formula	symmetry	case	method	remark	result
polar orthorhombic (Pca21) ZrO2 with Ti on 6.25% of the cation sites	-	(001) film at +1% biaxial strain, one quasi-random Zr30Ti2O64 cell, single domain, axis 1 the long one and 3 along the polarization as counted from fluorite	r²SCAN	not checked against measurements	elastic constant C11 240 GPa; elastic constant C22 361 GPa; elastic constant C33 361 GPa; elastic constant C23 113 GPa; elastic constant C13 65 GPa; elastic constant C12 77 GPa
clean NiAl(110)	-	reaction Hf(NMe2)4 → C8H23HfN4* + H* (by C-H scission; Hf(NMe2)4 = tetrakis(dimethylamido)hafnium) at a full inhibitor layer of aniline (bound by aniline → C6H6N* + ½ H2; 4.3 per nm²), less one molecule per cell,, supercell area of 0.92 nm²	r2SCAN+rVV10	-	reacting C-H distance at the transition state 1.89 Å; reacting H-Al distance at the transition state 2.37 Å; reacting C-Al distance at the transition state 3.14 Å
CO (one molecule) on hexagonal bilayer SiO2 (free-standing, no defects)	-	-	transition-state theory on RPBE-D3(0) on r2SCAN+rVV10 geometries	not checked against measurements; rough, by a factor of ten or more; no tunnelling	log10 of the rate of crossing the barrier through the sheet in s⁻¹ (per opening, from the gas at 1 bar, 25 °C) -12.2; log10 of the rate of crossing the barrier through the sheet in s⁻¹ (per opening, from the gas at 1 bar, 400 °C) -2.7
cubic Y2O3	Ia-3	interstitial O, charge -1, spin 1/2, about C1 symmetry, nucleus: Y with 6 O at 2.24 to 2.32 Å, 3.96 Å from the atom with the most spin	r2SCAN on HSE06 geometries	this charge is never the stable one	net spin on the atom (in its Voronoi cell) 0.001 electrons
reaction NbCp(CO)2* → Nb(CO)2* + (Cp)* on Si-terminated NbSi2(10-12)	-	-	harmonic transition-state theory on rev-vdW-DF2	this method missed its lab check on barriers; a much lower path may exist; DFT didn't follow the whole path	log10 of the forward rate constant in s⁻¹ (200 °C) -8.6; log10 of the forward rate constant in s⁻¹ (300 °C) -4.4; log10 of the forward rate constant in s⁻¹ (400 °C) -1.4; log10 of the backward rate constant in s⁻¹ (300 °C, per site at unit coverages) 2.3
amorphous InGaZnO4 bearing 6.9 OH groups per square nanometer	-	surface Ga atom (bonded to 4 O, and to O of the adsorbate; 2.4 Å below the adsorbate-free surface's top heavy atom) beside intact adsorbed HCOOH, adsorbate coverage of 0.86 per nm²	r2SCAN ΔSCF on r2SCAN+rVV10 geometries	its lab check passed, but had no case like this; one small patch, and a learned potential made the glass; the surface is metastable, as it has a lower form	core-level Ga 2p3/2 binding-energy shift (relative to the substrate's own line) 0.64 eV; initial-state part of the Ga 2p3/2 shift (relative to the substrate's own line) 0.40 eV; final-state (screening) part of the Ga 2p3/2 shift (relative to the substrate's own line) 0.24 eV
Ni substituting for Al at the metastable form of the coincidence interface of NiAl(110) with N-terminated wurtzite AlN(000-1)	-	AlN strained 3.7% and -2.7% to fit a 8:11 surface-cell match at 12.4°, antisite density one per 0.93 nm²	PBEsol	not checked against measurements; an idealized interface, with no sites tried inside the AlN; the clean interface may be only metastable	segregation energy from a substitutional site in bulk NiAl (negative if bound) (most stable site) -0.51 eV
Os (hcp) bicrystal with a (20-21) symmetric tilt boundary, rotation axis [1-210]	-	-	PBEsol	not checked against measurements	work of separation 6.71 J/m²
t-Hf0.5Zr0.5O2:Mg (P42/nmc) with 3.12% Mg on the cation sublattice and 1.56% charge-compensating V_O on the O sublattice	-	epitaxial constraint: polar phase (001), biaxial strain +1%, orientation of lowest energy for this phase, 1 SQS, Zr16Hf15MgO63	LDA	the same calculation in r2SCAN+rVV10 missed its lab check; the tetragonal cell is distorted, and is tetragonal only on average	mean static permittivity (at fixed strain) 38.6; static permittivity normal to the film (at fixed strain, with its fourfold axis in the film's plane) 47.7; lowest principal static permittivity (at fixed strain) 20.6; middle principal static permittivity (at fixed strain) 42.2; highest principal static permittivity (at fixed strain) 52.9
amorphous HfO2 with 6.7 OH per nm²	-	reaction O-[C6H11]* + Ru(EtCp)2 → O-Ru(EtCp)* + [C6H11]EtCp (Ru(EtCp)2 = bis(ethylcyclopentadienyl)ruthenium) at a full inhibitor layer of 3-hexyne (bound by hexyne + H* → C6H11*; 2.5 per nm²), 1.19 nm² cell	r2SCAN+rVV10	not checked against measurements; one patch of a glass that a learned potential made	reaction energy (from the separated reactants to the adsorbed products) 1.44 eV
Be-doped rock-salt MgO (3 Be replacing Mg in 16 formula units)	-	a single unstressed quasi-random cell	LDA	not checked against measurements	energy relative to 0.812 rock-salt MgO + 0.188 wurtzite BeO 258.5 meV per formula unit
*(CH3)3CN → *CH3C(CH2)(CH3)N + *H on TaSi2(10-12) (Si-terminated)	-	-	rev-vdW-DF2	this method missed its lab check; the surface itself rearranges	activation barrier from the adsorbed reactant 1.60 eV
Si(CH3)(OH)2–OSiH3 + NH3 (aqueous Si–O cleavage, low-k organosilicate cluster model)	-	3 added explicit waters, c(etchant) = 1 mol/L, along the associative path	B3LYP-D4/C-PCM	this method missed its lab check	Gibbs energy rise at 25 °C (between the two points that set ωB97M-V's barrier) 109.0 kJ/mol
wurtzite aluminium nitride	No. 186	H_i–C_N complex, charge +1, spin 1/2, about Cs symmetry, nucleus: C with 1 H at 1.10 Å and 4 Al at 2.00 to 2.22 Å, part of the defect and with the most spin	r2SCAN on HSE06 geometries	in a test radical the isotropic part was over 25% off the all-electron value	isotropic ¹³C hyperfine coupling a 81.1 MHz; axial ¹³C hyperfine coupling b (A∥ = a + 2b) 54.1 MHz
bare Ru(0001) slab	-	C atom (bonded to O and Co, and to 3 Ru of the surface; one of 2 alike) of intact adsorbed CoCp(CO)2, adsorbate coverage of 0.99 per nm²	r2SCAN ΔSCF on r2SCAN+rVV10 geometries	not checked against measurements; at best metastable, as a reacted form is lower	core-level C 1s binding-energy shift (relative to C bonded to O and Co in gaseous CoCp(CO)2, after adding the adsorbate-free surface's work function) -2.52 eV; initial-state part of the C 1s shift (relative to C bonded to O and Co in gaseous CoCp(CO)2, after adding the adsorbate-free surface's work function) 0.82 eV; final-state (screening) part of the C 1s shift (relative to C bonded to O and Co in gaseous CoCp(CO)2, after adding the adsorbate-free surface's work function) -3.34 eV
dissociation of SiBr3I* into SiBr2I* and Br* on the Si-terminated TiSi(210) surface (lattice parameters b < c < a)	-	-	r2SCAN+rVV10//rev-vdW-DF2	the same calculation in rev-vdW-DF2 missed its lab check; it probably has a faster way to split; no saddle, as the path falls straight to the products	energy of the proposed path's top above the adsorbed reactant 0.10 eV; energy of the proposed path's top relative to the gas-phase reactant -0.84 eV
t-ZrO2:Be (P42/nmc) with 3.12% Be on the cation sublattice and 1.56% charge-compensating V_O on the O sublattice	-	epitaxial constraint: polar phase (111), biaxial strain 0%, orientation of lowest energy for this phase, 1 SQS, Zr31BeO63	r²SCAN	not checked against measurements	shortest edge of the pseudocubic cell 5.083 Å; middle edge of the pseudocubic cell 5.096 Å; longest edge of the pseudocubic cell 5.215 Å
OH-terminated 4H-SiC(0001) (one OH per surface Si) with 6.1 OH/nm² replaced by F	-	cell area 0.98 nm²	HSE06//r2SCAN+rVV10	on the hexagonally stacked one of this polytype's two terraces; r2SCAN+rVV10 missed its lab check on level shifts; the starting surface has a lower form	shift of the vacuum level from the unmodified surface (against the potential deep in the slab) 0.91 eV
AlEt3 adsorbed on fluorinated α-Al2O3(0001), with 15.3 bridging F per nm²	-	associative (non-dissociative) adsorption at 0.73 nm⁻²	r2SCAN+rVV10	-	shortest nonbonded distance from adsorbate Al to surface F 3.34 Å
In-Zn-O in the amorphous phase (In:Zn at. ratio 1:3)	-	Zn atom (bonded to 4 O; 2.49 Å from the defect) at interstitial H (charge +1; as a hydroxyl; nearest metals Zn at 2.5 Å, Zn at 2.5 Å, Zn at 2.5 Å, Zn at 2.6 Å and Zn at 2.7 Å)	r²SCAN	such values missed their lab check; a learned potential made the glass	quadrupole coupling C_Q of ⁶⁷Zn -22.9 MHz; field-gradient asymmetry η 0.53
In-Ga-O in the amorphous phase (In:Ga at. ratio 1:2)	-	O atom (neighbours Ga at 1.96 Å (which has 5 O), Ga at 2.02 Å (5 O), In at 2.14 Å (5 O), Ga at 2.24 Å (6 O)), quenched structure 1, no defects	r2SCAN ΔSCF	not checked against measurements; a learned potential made the glass	core-level O 1s binding-energy shift (relative to its element's mean in the defect-free film) 0.47 eV
elementary step AlCl₃* → AlCl₂* + Cl* at the Al/Sc-terminated (111) surface of Al₃Sc	-	-	RPBE//rev-vdW-DF2	-	activation barrier from the adsorbed reactant 0.12 eV; energy of the transition state relative to the gas-phase reactant -0.78 eV
gas-phase reaction MoCl5 + H2O2 → Mo(OOH)Cl4 + HCl	-	-	ωB97M-V//ωB97X-D3(BJ)	this method missed its lab check on transition metals' reaction enthalpies	reaction enthalpy at 298 K -29.7 kJ/mol; Gibbs energy of reaction at 100 °C and 1 bar -21.4 kJ/mol; Gibbs energy of reaction at 200 °C and 1 bar -19.5 kJ/mol; Gibbs energy of reaction at 300 °C and 1 bar -17.8 kJ/mol; Gibbs energy of reaction at 400 °C and 1 bar -16.1 kJ/mol
wurtzite Al0.67Sc0.33N alloyed with Gd at 16.7% of the cation sites	-	zero external stress, random alloy modelled by one Al24Sc16Gd8N48 SQS	PBEsol	the same calculation in r2SCAN+rVV10 missed its lab check	optical permittivity perpendicular to c 6.04; optical permittivity along c 6.29
the gas-phase dissociative ionization e⁻ + GeOI → GeO⁺ + I + 2 e⁻	-	-	ωB97M-V//ωB97X-D3(BJ)	not checked against measurements; unsure, as CCSD(T) disagrees	thermochemical threshold energy at 0 K 10.90 eV
columbium	No. 229	In_Nb at the (112) CTB, after a lateral shift from the ideal structure	r²SCAN	-	Bader charge of In (on the site nearest the fault plane) -0.73 e; distance from In to its nearest atom (on the site nearest the fault plane) 2.904 Å; Bader charge of In (far from the fault) -0.75 e; distance from In to its nearest atom (far from the fault) 2.947 Å; relaxation volume (far from the fault) 2.9 Å³
the reaction N2H4* → NH2NH* + H* on Rh(111) precovered with 1.9 acac per nm²	-	1.57 nm² cell, acac: acetylacetonate	optB88-vdW//rev-vdW-DF2	the same calculation in rev-vdW-DF2 missed its lab check on clean surfaces' barriers; the barrier may be too high, as the path starts above the reactants' lowest state; any barrier to entering the layer is left out	energy of the transition state relative to the gas-phase reactant -0.72 eV
non-crystalline In–Ga–Zn oxide with [In]:[Ga]:[Zn] = 1:2:1	-	O atom (bonded to 2 Ga and 2 Zn at 1.82 to 2.32 Å), quenched structure 2, no defects	r²SCAN	such values missed their lab check; a learned potential made the glass; the sign means little, as η is near 1	quadrupole coupling C_Q of ¹⁷O -3.50 MHz; field-gradient asymmetry η 0.96
aqueous cleavage of the Si-N bond of Si(NH2)2-NH in the ring Si(NH2)2NH(SiH2NH) (a cluster model of silicon nitride) by F⁻	-	3 added explicit waters, c(etchant) = 1 mol/L, along the associative path	r2SCAN-D4/SMD//B3LYP-D4	this method missed its lab check	Gibbs energy of the reactant complex relative to the separated reactants (25 °C) 27.3 kJ/mol; Gibbs energy of the first transition state relative to the separated reactants (Si-F forms, 25 °C) 49.5 kJ/mol; Gibbs energy of the first intermediate relative to the separated reactants (adduct, 25 °C) 13.4 kJ/mol; Gibbs energy of the second transition state relative to the separated reactants (H transfer, 25 °C) 14.8 kJ/mol; Gibbs energy of the second intermediate relative to the separated reactants (adduct, 25 °C) 11.5 kJ/mol; Gibbs energy of the product complex relative to the separated reactants (25 °C) -65.7 kJ/mol
gaseous Mn(CO)2	-	name: dicarbonylmanganese	r2SCAN-D4//ωB97X-D3(BJ)	not checked against measurements; a ground state's spin is unsure	adiabatic electron affinity 0.68 eV; anion vertical detachment energy 0.72 eV
non-crystalline In–Ga–Zn oxide with [In]:[Ga]:[Zn] = 1:1:4	-	O atom (bonded to 1 In, 1 Ga and 2 Zn; 3.49 Å from the defect) at interstitial H (charge +1; as a hydroxyl; nearest metals Zn at 2.5 Å, In at 2.6 Å, Ga at 2.7 Å, In at 2.8 Å and Zn at 2.9 Å)	r²SCAN	such values missed their lab check; a learned potential made the glass	quadrupole coupling C_Q of ¹⁷O 2.48 MHz; field-gradient asymmetry η 0.23
La-substituted AlN in the layered hexagonal phase, kept flat, with La at 8.33% cation-site occupancy	-	Al44La4N48 SQS supercell, one configuration, coherent with wurtzite (0001) at +3% biaxial strain	LDA	not checked against measurements	energy relative to the wurtzite film 229.9 meV per formula unit